Computed values

non-crystalline In-Ga oxide of metal composition In:Ga = 1:1, In atom (bonded to 5 O at 2.10 to 2.15 Å), defect-free quenched configuration #2 by LAK on r²SCAN geometries (remark: such values missed their lab check, which had only other elements; a learned potential made the glass) → quadrupole coupling C_Q of ¹¹⁵In -154 MHz
a-InGaZnO$_4$ at a low density of 5.24 g/cm³, In atom (bonded to 6 O; 3.74 Å from the defect) at interstitial H (charge -1; as H on metal; nearest metals Ga at 1.6 Å, Zn at 1.8 Å, Ga at 3.0 Å, Zn at 3.2 Å and Ga at 3.3 Å) by r2SCAN (remark: such values missed their lab check, which had only other elements; a learned potential made the glass; usually not the lowest form at this charge) → quadrupole coupling C_Q of ¹¹⁵In 124 MHz, field-gradient asymmetry η 0.47
amorphous indium gallium zinc oxide with an atomic ratio of In:Ga:Zn = 2:2:1, In atom (bonded to 5 O at 2.06 to 2.40 Å), defect-free quenched configuration #3 by LAK on r²SCAN geometries (remark: such values missed their lab check, which had only other elements; a learned potential made the glass) → quadrupole coupling C_Q of ¹¹⁵In -295 MHz
non-crystalline In-Ga oxide of metal composition In:Ga = 2:1, In atom (bonded to 6 O; 2.99 Å from the defect) at interstitial H (charge -1; as a hydroxyl; nearest metals Ga at 2.3 Å, In at 2.6 Å, Ga at 2.7 Å, In at 3.0 Å and Ga at 3.5 Å) by r2SCAN (remark: such values missed their lab check, which had only other elements; a learned potential made the glass; it may ionize in a larger cell; metals trap two of the electrons, and in HSE06 such forms are almost never as stable as charge +1; includes a lasting rearrangement of the glass) → quadrupole coupling C_Q of ¹¹⁵In 227 MHz, field-gradient asymmetry η 0.81
amorphous indium gallium zinc oxide with an atomic ratio of In:Ga:Zn = 10:1:1, In atom (bonded to 5 O; 2.80 Å from the defect) at interstitial H (charge +1; as a hydroxyl; nearest metals In at 2.5 Å, In at 2.6 Å, In at 2.8 Å, In at 2.9 Å and In at 2.9 Å) by HSE06 on r²SCAN geometries (remark: such values missed their lab check, which had only other elements; a learned potential made the glass; the structure isn't a minimum in HSE06; includes a lasting rearrangement of the glass) → quadrupole coupling C_Q of ¹¹⁵In 195 MHz
amorphous indium gallium zinc oxide with an atomic ratio of In:Ga:Zn = 5:1:6, In atom (bonded to 5 O; 3.60 Å from the defect) at an O vacancy (charge +2; the missing O was bonded to 2 In and 1 Zn; nearest metals Zn at 2.1 Å, In at 2.4 Å, In at 2.4 Å, Zn at 3.0 Å and In at 3.3 Å) by HSE06 on r²SCAN geometries (remark: such values missed their lab check, which had only other elements; a learned potential made the glass; includes a lasting rearrangement of the glass) → quadrupole coupling C_Q of ¹¹⁵In 179 MHz
amorphous indium gallium zinc oxide with an atomic ratio of In:Ga:Zn = 3:1:2, In atom (bonded to 5 O; 3.07 Å from the defect) at interstitial H (charge +1; as a hydroxyl; nearest metals Zn at 2.5 Å, In at 2.7 Å, Ga at 2.8 Å, Ga at 3.0 Å and In at 3.1 Å) by LAK on r²SCAN geometries (remark: such values missed their lab check, which had only other elements; a learned potential made the glass; the structure isn't a minimum in HSE06) → quadrupole coupling C_Q of ¹¹⁵In 239 MHz
non-crystalline In-Zn oxide of metal composition In:Zn = 1:1, In atom (bonded to 5 O; 2.09 Å from the defect) at an O vacancy (charge +2; the missing O was bonded to 2 In and 1 Zn; nearest metals In at 2.1 Å, Zn at 2.2 Å, In at 2.3 Å, Zn at 2.9 Å and In at 2.9 Å) by LAK on r²SCAN geometries (remark: such values missed their lab check, which had only other elements; a learned potential made the glass; the sign means little, as η is near 1) → quadrupole coupling C_Q of ¹¹⁵In 253 MHz
amorphous In-Ga-Zn oxide (In:Ga:Zn = 2:1:1), In atom (bonded to 6 O; 2.58 Å from the defect) at interstitial H (charge +1; as a hydroxyl; nearest metals Zn at 2.4 Å, Ga at 2.5 Å, In at 2.6 Å, In at 2.7 Å and In at 2.7 Å) by LAK on r²SCAN geometries (remark: such values missed their lab check, which had only other elements; a learned potential made the glass; the sign means little, as η is near 1) → quadrupole coupling C_Q of ¹¹⁵In -220 MHz
amorphous indium gallium zinc oxide with an atomic ratio of In:Ga:Zn = 1:3:2, In atom (bonded to 5 O; 3.72 Å from the defect) at an O vacancy holding one H (charge -1; as H on metal; the missing O was bonded to 2 In, 1 Ga and 1 Zn; nearest metals Ga at 1.8 Å, In at 1.9 Å, Zn at 2.6 Å, In at 3.0 Å and Ga at 3.6 Å) by r2SCAN (remark: such values missed their lab check, which had only other elements; a learned potential made the glass; it may ionize in a larger cell; metals trap two of the electrons, and in HSE06 such forms are almost never as stable as charge +1) → quadrupole coupling C_Q of ¹¹⁵In -294 MHz, field-gradient asymmetry η 0.78
non-crystalline In-Ga oxide of metal composition In:Ga = 3:1, In atom (bonded to 5 O; 3.88 Å from the defect) at an O vacancy (charge +2; the missing O was bonded to 3 In; nearest metals In at 2.2 Å, In at 2.3 Å, In at 2.3 Å, In at 3.6 Å and In at 3.6 Å) by r2SCAN (remark: such values missed their lab check, which had only other elements; a learned potential made the glass) → quadrupole coupling C_Q of ¹¹⁵In -313 MHz, field-gradient asymmetry η 0.69
amorphous indium gallium zinc oxide with an atomic ratio of In:Ga:Zn = 1:1:2, In atom (bonded to 5 O at 2.09 to 2.21 Å), defect-free quenched configuration #6 by r2SCAN (remark: such values missed their lab check, which had only other elements; a learned potential made the glass) → quadrupole coupling C_Q of ¹¹⁵In 215 MHz, field-gradient asymmetry η 0.65
non-crystalline In-Zn oxide of metal composition In:Zn = 1:2, In atom (bonded to 6 O; 2.81 Å from the defect) at an O vacancy holding two H (charge +2; as one H on metal and a hydroxyl; the missing O was bonded to 2 In and 2 Zn; nearest metals Zn at 2.0 Å, In at 2.1 Å, In at 2.6 Å, Zn at 3.0 Å and Zn at 3.0 Å) by HSE06 on r²SCAN geometries (remark: such values missed their lab check, which had only other elements; a learned potential made the glass) → quadrupole coupling C_Q of ¹¹⁵In -300 MHz
amorphous In$_2$O$_3$, In atom (neighbours O at 2.11, 2.15, 2.21, 2.25 and 2.31 Å; H at 1.90 Å; nearest metal In at 3.18 Å; 1.9 Å from the defect) at interstitial H (charge -1; as H on metal; nearest metals In at 1.9 Å, In at 2.0 Å, In at 2.8 Å, In at 2.8 Å and In at 3.1 Å) by LAK on r²SCAN geometries (remark: such values missed their lab check, which had only other elements; a learned potential made the glass; usually not the lowest form at this charge; includes a lasting rearrangement of the glass) → quadrupole coupling C_Q of ¹¹⁵In -187 MHz, field-gradient asymmetry η 0.63
non-crystalline In-Zn oxide of metal composition In:Zn = 5:1, In atom (bonded to 5 O; 3.14 Å from the defect) at an O vacancy holding one H (charge +1; as H on metal; the missing O was bonded to 3 In; nearest metals In at 2.1 Å, In at 2.3 Å, In at 2.5 Å, In at 3.1 Å and In at 3.2 Å) by HSE06 on r²SCAN geometries (remark: such values missed their lab check, which had only other elements; a learned potential made the glass) → quadrupole coupling C_Q of ¹¹⁵In 235 MHz
amorphous In-Ga-Zn oxide (In:Ga:Zn = 5:1:3), In atom (bonded to 5 O; 3.99 Å from the defect) at an O vacancy holding two H (charge 0; as two H on metals; the missing O was bonded to 3 In and 1 Ga; nearest metals Ga at 1.9 Å, In at 2.3 Å, In at 2.3 Å, In at 2.4 Å and In at 3.5 Å) by r2SCAN (remark: such values missed their lab check, which had only other elements; a learned potential made the glass) → quadrupole coupling C_Q of ¹¹⁵In -175 MHz, field-gradient asymmetry η 0.40
amorphous indium gallium zinc oxide with an atomic ratio of In:Ga:Zn = 3:2:1, In atom (with a share of the trapped electrons; neighbours O at 2.21, 2.25, 2.33 and 2.35 Å; nearest metal Ga at 3.17 Å; 1.75 Å from the defect) at an O vacancy (charge 0; the missing O was bonded to 2 In and 1 Ga; nearest metals In at 1.8 Å, In at 2.3 Å, Ga at 2.6 Å, Ga at 3.0 Å and Ga at 3.3 Å) by LAK on r²SCAN geometries (remark: such values missed their lab check, which had only other elements; a learned potential made the glass; it may ionize in a larger cell) → quadrupole coupling C_Q of ¹¹⁵In -187 MHz, field-gradient asymmetry η 0.62
amorphous In-Ga-Zn oxide (In:Ga:Zn = 2:1:2), In atom (bonded to 5 O at 2.11 to 2.38 Å), defect-free, quenched sample 4 by r2SCAN (remark: such values missed their lab check, which had only other elements; a learned potential made the glass) → quadrupole coupling C_Q of ¹¹⁵In -210 MHz, field-gradient asymmetry η 0.72
non-crystalline In-Zn oxide of metal composition In:Zn = 2:1, In atom (bonded to 6 O at 2.09 to 2.39 Å), defect-free quenched configuration #1 by r2SCAN (remark: such values missed their lab check, which had only other elements; a learned potential made the glass) → quadrupole coupling C_Q of ¹¹⁵In 262 MHz, field-gradient asymmetry η 0.63
amorphous indium gallium zinc oxide with an atomic ratio of In:Ga:Zn = 3:1:1, In atom (bonded to 6 O at 2.14 to 2.30 Å), defect-free quenched configuration #2 by r2SCAN (remark: such values missed their lab check, which had only other elements; a learned potential made the glass) → quadrupole coupling C_Q of ¹¹⁵In 162 MHz, field-gradient asymmetry η 0.29
amorphous In-Ga oxide (In:Ga = 1:2), In atom (neighbours O at 2.11, 2.13, 2.15 and 2.19 Å; H at 1.83 Å; nearest metal Ga at 3.09 Å; 1.83 Å from the defect) at an O vacancy holding one H (charge +1; as H on metal; the missing O was bonded to 1 In and 3 Ga; nearest metals Ga at 2.1 Å, Ga at 2.1 Å, In at 2.2 Å, Ga at 2.4 Å and Ga at 3.2 Å) by r2SCAN (remark: such values missed their lab check, which had only other elements; a learned potential made the glass) → quadrupole coupling C_Q of ¹¹⁵In 276 MHz, field-gradient asymmetry η 0.33
amorphous In-Ga oxide (In:Ga = 1:5), In atom (bonded to 6 O at 2.07 to 2.39 Å), defect-free, quenched sample 2 by HSE06 on r²SCAN geometries (remark: such values missed their lab check, which had only other elements; a learned potential made the glass) → quadrupole coupling C_Q of ¹¹⁵In 255 MHz
amorphous indium gallium zinc oxide with an atomic ratio of In:Ga:Zn = 4:1:1, In atom (bonded to 6 O at 2.06 to 2.48 Å), defect-free quenched configuration #1 by r²SCAN with semicore states (remark: such values missed their lab check, which had only other elements; a learned potential made the glass) → quadrupole coupling C_Q of ¹¹⁵In 321 MHz
non-crystalline In-Zn oxide of metal composition In:Zn = 1:3, In atom (bonded to 6 O at 2.08 to 2.43 Å), defect-free quenched configuration #3 by r²SCAN with semicore states (remark: such values missed their lab check, which had only other elements; a learned potential made the glass) → quadrupole coupling C_Q of ¹¹⁵In 308 MHz
amorphous indium gallium zinc oxide with an atomic ratio of In:Ga:Zn = 2:3:1, In atom (bonded to 5 O; 3.18 Å from the defect) at interstitial H (charge -1; as a hydroxyl; nearest metals Zn at 2.5 Å, Ga at 2.6 Å, In at 2.8 Å, In at 2.9 Å and In at 3.0 Å) by r2SCAN (remark: such values missed their lab check, which had only other elements; a learned potential made the glass; metals trap two of the electrons, and in HSE06 such forms are almost never as stable as charge +1; includes a lasting rearrangement of the glass) → quadrupole coupling C_Q of ¹¹⁵In -316 MHz, field-gradient asymmetry η 0.64